Computed values

Formula; Symmetry; Method; Largest atom-resolved magnetic moment [Bohr magnetons]; Spontaneous magnetization [T]; Absolute spin polarisation at the Fermi level [%]; E(lowest non-FM order) − E(FM) [meV per magnetic atom]
IrNiMn4; P4/mmm; r²SCAN; 3.73; 0.00; 31; -229
GaMnSi; Cmmm; r²SCAN; 2.59; 0.00; 0.00; -40